{"formula": "monoclinic C12H8N6", "sg": "P2_1/c, monoclinic", "xc": "r²SCAN+rVV10", "hull distance [meV per atom]": 327, "cohesive energy of the solid [eV atom⁻¹]": 5.22, "mass per unit volume [g/cc]": 1.62}